Computed values

Task: estimate the r²SCAN result for Tl2MoO4 (thallium molybdate) [C2].
Answer: C46 -1.9 GPa

Task: estimate the r²SCAN result for PtRh2Fe5 [I4/mmm].
Answer: C11 328 GPa, C12 108 GPa, C13 172 GPa, C33 254 GPa, C44 109 GPa and C66 46.5 GPa

Q: What does r2SCAN+U give for SrMgNiP2O8 [P-1]?
A: The C44 is 58.0 GPa, the C55 is 51.0 GPa, the C66 is 56.1 GPa, the C14 is 10.6 GPa, the C15 is 15.9 GPa and the C16 is 7.0 GPa.

Q: What does r²SCAN give for WSrBa2O6 [C2/m]?
A: The C11 is 195 GPa, the C12 is 62.0 GPa, the C13 is 85.3 GPa, the C22 is 179 GPa, the C23 is 94.1 GPa and the C33 is 173 GPa.

Q: What does r2SCAN+rVV10 give for Ag2CaBa2S4 [C2/m]?
A: The C44 is 22.3 GPa, the C55 is 30.6 GPa, the C66 is 26.1 GPa, the C15 is 0.8 GPa, the C25 is -0.8 GPa and the C35 is 1.2 GPa.

Q: What does r2SCAN+rVV10 give for Ga2ZnTe3Se [P1]?
A: The C44 is 33.2 GPa, the C55 is 33.2 GPa, the C66 is 32.5 GPa, the C14 is 0.3 GPa, the C15 is -4.2 GPa and the C16 is 3.3 GPa.

Task: estimate the r2SCAN+rVV10 result for BiSe2 (bismuth diselenide) [C2/m].
Answer: C11 91.1 GPa, C12 33.3 GPa, C13 17.2 GPa, C22 71.9 GPa, C23 12.0 GPa and C33 34.3 GPa

Task: estimate the r²SCAN result for Zn2RhMg8 [C2/m].
Answer: C46 2.2 GPa

Q: What does r²SCAN give for Ga8RuSc2 [P4/mmm]?
A: The C11 is 174 GPa, the C12 is 36.0 GPa, the C13 is 65.4 GPa, the C33 is 173 GPa, the C44 is 53.8 GPa and the C66 is 38.2 GPa.

Task: estimate the r²SCAN result for Ba2Au3Zn4In [P-4m2].
Answer: C11 84.7 GPa, C12 35.2 GPa, C13 57.3 GPa, C33 77.1 GPa, C44 21.9 GPa and C66 7.7 GPa

Q: What does r²SCAN give for VFe2S4 [Cm]?
A: The C44 is 45.0 GPa, the C55 is 45.4 GPa, the C66 is 35.9 GPa, the C15 is 2.4 GPa, the C25 is 10.5 GPa and the C35 is 8.9 GPa.

Q: What does r2SCAN+rVV10 give for PtTaTe5 [Cmcm]?
A: The C11 is 104 GPa, the C12 is 10.4 GPa, the C13 is 32.0 GPa, the C22 is 35.2 GPa, the C23 is 17.1 GPa and the C33 is 146 GPa.